Task: estimate the r2SCAN meta-GGA result for Na3TbCd2Pb2 (Fmm2).
Answer: density 6.92 g/cm³, energy above competing phases 45 meV/atom and states at Fermi level 0.27 per eV per atom

Q: What does r²SCAN+rVV10 give for AgInSn2S4 (C2/m)?
A: The theoretical band gap is 0.69 eV.